Computed values

We ran transition-state theory on optB88-vdW//r2SCAN+rVV10 on the reaction [C4H9S]* + MoCl5 → Cl* + [C4H9S]MoCl4 at a full inhibitor layer of butanethiol (bound by BuSH + OH* → C4H9S* + H2O; 3.8 per nm²) on disordered RuO$_{2}$ on Ru(0001) with an OH density of 3.8 nm⁻² (ruthenium native-oxide model) (cell footprint 1.57 nm², gas pressure set to 10 Pa) (remark: not checked against measurements; an unconfirmed saddle; its electronic state is in doubt; one patch of a glass that a learned potential made; with estimated vibrations) and found that its log10 of the reverse rate constant in s⁻¹ (400 °C) is 10.0 and its log10 of the reaction probability per collision (400 °C) is -1.7.
We ran transition-state theory on rev-vdW-DF2//r2SCAN+rVV10 on the reaction Co(iPr-amd)2 → C16H33CoN4* + H* (by C-H scission; Co(iPr-amd)2 = bis(N,N'-diisopropylacetamidinato)cobalt) on clean Ru(0001) surface (cell footprint 1.57 nm², gas pressure set to 10 Pa) (remark: this method missed its lab check on sticking probabilities) and found that its log10 of the reverse rate constant in s⁻¹ (250 °C) is 6.8 and its log10 of the reaction probability per collision (250 °C) is 0.0.
We ran transition-state theory on ωB97M-V//r2SCAN+rVV10 on the reaction Ru(PhEt)(Et-chd) → Ru(PhEt)* + Et-chd (Ru(PhEt)(Et-chd) = (1-ethyl-1,4-cyclohexadiene)(ethylbenzene)ruthenium) on a-Si$_{3}$N$_{4}$ with 4.3 F/nm² and 4.3 NH/nm² (cell footprint 1.16 nm², gas pressure set to 10 Pa) (remark: r2SCAN+rVV10 missed its lab check on sticking probabilities; a higher saddle may lie on the way; a lower path may exist; an approximate top, which may be no true saddle; its edge-sharing tetrahedra may be unusually reactive; one patch of a glass that a learned potential made; the slab has a lower form) and found that its log10 of the reverse rate constant in s⁻¹ (250 °C) is 0.3 and its log10 of the reaction probability per collision (250 °C) is -15.2.
When the reaction Hf(NEtMe)4 → HfC12H32N4(H)* (in which the surface's O-H bond parts, with what it took from the surface in brackets; Hf(NEtMe)4 = tetrakis(ethylmethylamido)hafnium) at a full inhibitor layer of butylphosphonic acid (bound by BuPO3H2 + OH* → PC4H10O3* + H2O; 3.3 per nm²), less one molecule per cell, on amorphous HfO2 with 6.7 OH per nm² (1.19 nm² cell, gas at 10 Pa) is calculated with transition-state theory on ωB97M-V//r2SCAN+rVV10 (remark: not checked against measurements; from a constrained structure, not a true saddle; one patch of a glass that a learned potential made; with estimated vibrations), the log10 of the reverse rate constant in s⁻¹ (250 °C) is 5.9.
We ran transition-state theory on optB88-vdW//r2SCAN+rVV10 on the reaction MoCl5 → MoCl4* + Cl* at a full inhibitor layer of pinacolborane (bound by HBpin → BC6H12O2* + ½ H2; 2.7 per nm²) on clean W(110) surface (cell footprint 1.48 nm², gas pressure set to 10 Pa) (remark: not checked against measurements; each molecule is taken to wait as the bound ion; from a constrained structure, not a true saddle; the inhibitors move aside, over an unknown barrier; the rate leaves out the wait in a deeper state, so may be far too fast; the top may be a constrained point on the way into the layer; with estimated vibrations) and found that its log10 of the reverse rate constant in s⁻¹ (400 °C) is -7.2 and its log10 of the reaction probability per collision (400 °C) is -0.6.
When the reaction C6H17N2Si* → CH2* + C5H15N2Si* at a full inhibitor layer of bis(dimethylamino)dimethylsilane (bound by SiMe2(NMe2)2 → SiC6H17N2* + ½ H2; 0.7 per nm²) on clean Co(0001) surface (1.47 nm² surface unit cell) is calculated with transition-state theory on optB88-vdW//r2SCAN+rVV10 (remark: r2SCAN+rVV10 missed its lab check on layers' densities and losses; the products may lie far above their lowest places; with estimated vibrations), the log10 of the reverse rate constant in s⁻¹ (250 °C) is 10.6.
When the reaction Mo(CO)6 → Mo(CO)6* (between the inhibitors) at a full inhibitor layer of iodoethane (bound by EtI → C2H5* + I*; 2.6 per nm²), less one molecule per cell, on clean Mo(110) surface (cell footprint 1.54 nm², gas pressure set to 10 Pa) is calculated with transition-state theory on rev-vdW-DF2//r2SCAN+rVV10 (remark: not checked against measurements; from a constrained structure, not a true saddle; the inhibitors move aside, over an unknown barrier; the top is only an upper limit; the top may be a constrained point on the way into the layer; with estimated vibrations), the log10 of the reverse rate constant in s⁻¹ (250 °C) is -14.5 and the log10 of the reaction probability per collision (250 °C) is 0.0.
When the reaction RuH(dmpd)* + H2 → RuH2* + Hdmpd on Si(100)-(2×1), with one H on each dimer atom, carrying the product of Si-H* + Ru(dmpd)2 → Si-Ru(dmpd)* + Hdmpd (with further changes of bonds) (cell footprint 1.18 nm², gas pressure set to 10 Pa) is calculated with transition-state theory on optB88-vdW//r2SCAN+rVV10 (remark: not checked against measurements; a higher saddle may lie on the way; other bonds change too; the precursor's own reaction is doubtful), the log10 of the reverse rate constant in s⁻¹ (250 °C) is 6.8.
When the reaction HfCp(NMe2)3 → Hf(C5H5)(NMe2)2* + NMe2* (HfCp(NMe2)3 = (cyclopentadienyl)tris(dimethylamido)hafnium) on bare cubic TaN(100), distorted (1.54 nm² cell, gas at 10 Pa) is calculated with transition-state theory on r2SCAN+rVV10 (remark: this method missed its lab check on sticking probabilities; a structure isn't fully relaxed; the ideal slab's distortion is peculiar to this cell), the log10 of the reverse rate constant in s⁻¹ (250 °C) is 2.5 and the log10 of the reaction probability per collision (250 °C) is 0.0.
When the reaction Si(nPr)(OMe)3 → C6H15O3Si* + H* (by C-H scission; Si(nPr)(OMe)3 = trimethoxy(propyl)silane) on bare C54-TiSi2(001) (1.57 nm² cell, gas at 10 Pa) is calculated with transition-state theory on rev-vdW-DF2//r2SCAN+rVV10 (remark: this method missed its lab check on sticking probabilities; a lower, reacted state exists; the slab has a lower form), the log10 of the reverse rate constant in s⁻¹ (250 °C) is 11.8 and the log10 of the reaction probability per collision (250 °C) is 0.0.
When the reaction [C6H5N]H* + MoO2(acac)2 → [C6H5N]MoO2(acac)* + Hacac (MoO2(acac)2 = bis(acetylacetonato)dioxomolybdenum) at a full inhibitor layer of aniline (bound by aniline + OH* → C6H6N* + H2O; 4.5 per nm²), less one molecule per cell, on a-Al$_{2}$O$_{3}$ with a surface OH coverage of 7.2 per nm² (cell footprint 1.11 nm², gas pressure set to 10 Pa) is calculated with transition-state theory on r2SCAN+rVV10 (remark: not checked against measurements; one patch of a glass that a learned potential made; the slab has a lower form; with estimated vibrations), the log10 of the reverse rate constant in s⁻¹ (250 °C) is -0.2 and the log10 of the reaction probability per collision (250 °C) is -15.2.
When the reaction C4H9S* + H2O → BuSH + OH* at a full inhibitor layer of butanethiol (bound by BuSH + OH* → C4H9S* + H2O; 5.7 per nm²) on wurtzite CoO(0001) with 5.7 bridging OH per nm² (a model of native cobalt oxide) (cell footprint 1.40 nm², gas pressure set to 10 Pa) is calculated with transition-state theory on r2SCAN+rVV10 (remark: this method missed its lab check on layers' densities and losses; may be too slow, as its settled product isn't used), the log10 of the reverse rate constant in s⁻¹ (250 °C) is 11.7, the Arrhenius activation energy of desorption of the gaseous product (250 °C) is 1.34 eV, the log10 of the prefactor of desorption of the gaseous product in s⁻¹ (250 °C) is 18.8, the log10 of the rate constant of desorption of the gaseous product in s⁻¹ (250 °C) is 5.9 and the log10 of the reaction probability per collision (250 °C) is -10.4.